Compound, Case, Functional, Remark, Result
gaseous MoCpCl(CO), name: carbonylchloro(cyclopentadienyl)molybdenum, G0W0@ωB97X-D3(BJ)//ωB97X-D3(BJ), not checked against measurements, "vertical ionization energy from occupied level 7 (counted from the HOMO, degenerate levels as one) 11.4 eV; vertical ionization energy from occupied level 8 (counted from the HOMO, degenerate levels as one) 12.0 eV; vertical ionization energy from occupied level 9 (counted from the HOMO, degenerate levels as one) 13.8 eV; vertical ionization energy from occupied level 10 (counted from the HOMO, degenerate levels as one) 14.0 eV; vertical ionization energy from occupied level 11 (counted from the HOMO, degenerate levels as one) 14.7 eV; vertical ionization energy from occupied level 12 (counted from the HOMO, degenerate levels as one) 15.0 eV"
gaseous Mo(CO)5(SMe2), name: pentacarbonyl(dimethyl sulfide)molybdenum, G0W0@ωB97X-D3(BJ)//ωB97X-D3(BJ), not checked against measurements, "vertical ionization energy from occupied level 7 (counted from the HOMO, degenerate levels as one) 14.1 eV; vertical ionization energy from occupied level 8 (counted from the HOMO, degenerate levels as one) 14.8 eV; vertical ionization energy from occupied level 9 (counted from the HOMO, degenerate levels as one) 15.1 eV; vertical ionization energy from occupied level 10 (counted from the HOMO, degenerate levels as one) 15.3 eV; vertical ionization energy from occupied level 11 (counted from the HOMO, degenerate levels as one) 15.3 eV; vertical ionization energy from occupied level 12 (counted from the HOMO, degenerate levels as one) 15.6 eV"
gaseous BHBr2, name: dibromoborane, G0W0@ωB97X-D3(BJ)//ωB97X-D3(BJ), not checked against measurements, "vertical ionization energy from occupied level 7 (counted from the HOMO, degenerate levels as one) 24.5 eV; vertical ionization energy from occupied level 8 (counted from the HOMO, degenerate levels as one) 25.3 eV"
gaseous SiH3(OMe), name: methoxysilane, G0W0@ωB97X-D3(BJ)//ωB97X-D3(BJ), -, "vertical ionization energy from occupied level 7 (counted from the HOMO, degenerate levels as one) 18.5 eV"
gaseous GeCl3(NMe2), name: trichloro(dimethylamino)germane, G0W0@ωB97X-D3(BJ)//ωB97X-D3(BJ), -, "vertical ionization energy from occupied level 7 (counted from the HOMO, degenerate levels as one) 13.8 eV; vertical ionization energy from occupied level 8 (counted from the HOMO, degenerate levels as one) 14.2 eV; vertical ionization energy from occupied level 9 (counted from the HOMO, degenerate levels as one) 14.3 eV; vertical ionization energy from occupied level 10 (counted from the HOMO, degenerate levels as one) 15.9 eV; vertical ionization energy from occupied level 11 (counted from the HOMO, degenerate levels as one) 16.2 eV; vertical ionization energy from occupied level 12 (counted from the HOMO, degenerate levels as one) 18.2 eV"
gaseous ZrCl2I, name: dichloroiodozirconium, G0W0@ωB97X-D3(BJ)//ωB97X-D3(BJ), not checked against measurements, "vertical ionization energy from occupied level 7 (counted from the HOMO, degenerate levels as one) 13.5 eV; vertical ionization energy from occupied level 8 (counted from the HOMO, degenerate levels as one) 21.0 eV; vertical ionization energy from occupied level 9 (counted from the HOMO, degenerate levels as one) 24.7 eV; vertical ionization energy from occupied level 10 (counted from the HOMO, degenerate levels as one) 37.9 eV; vertical ionization energy from occupied level 11 (counted from the HOMO, degenerate levels as one) 38.6 eV"
gaseous BF(OH)2, name: fluorodihydroxyborane, G0W0@ωB97X-D3(BJ)//ωB97X-D3(BJ), -, "vertical ionization energy from occupied level 7 (counted from the HOMO, degenerate levels as one) 18.5 eV; vertical ionization energy from occupied level 8 (counted from the HOMO, degenerate levels as one) 19.6 eV"
gaseous SiHClI, name: chloroiodosilyl radical, G0W0@ωB97X-D3(BJ)//ωB97X-D3(BJ), not checked against measurements, "vertical ionization energy from occupied level 7 (counted from the HOMO, degenerate levels as one) 13.1 eV; vertical ionization energy from occupied level 8 (counted from the HOMO, degenerate levels as one) 13.3 eV; vertical ionization energy from occupied level 9 (counted from the HOMO, degenerate levels as one) 13.9 eV; vertical ionization energy from occupied level 10 (counted from the HOMO, degenerate levels as one) 14.2 eV; vertical ionization energy from occupied level 11 (counted from the HOMO, degenerate levels as one) 17.1 eV; vertical ionization energy from occupied level 12 (counted from the HOMO, degenerate levels as one) 17.6 eV"